Simulation summary

Q: What does DFT (PBE) give for a neutral oxygen vacancy (VO) (next to 2 Ti) in tetragonal NbTiSr2O6 (P4/mmm) (30-atom supercell, elemental reference states) (remark: doubtful: it includes the strain energy of another functional's geometry)?
A: The defect formation energy is 6.0 eV.

Task: estimate the HSE06@PBE result for a sheet of CdZnCl4 (C2/m) (1 layer).
Answer: calculated smallest valence-to-conduction band gap at the same k-point 5.516 eV

Task: estimate the HSE06 hybrid DFT result for the (001) wolframite-type scandium niobate surface (film thickness 7.6 Å).
Answer: IP 7.5 eV

Q: What does DFT (PBE) give for orthorhombic PdNiGe2 (Pmn2_1)?
A: The cell parameter a is 3.516 Å, the lattice parameter b is 5.673 Å, the lattice constant c is 6.101 Å, the theoretical density is 8.468 g cm⁻³, the avg. NN distance rNN is 2.438 Å and the shortest interatomic distance is 2.432 Å.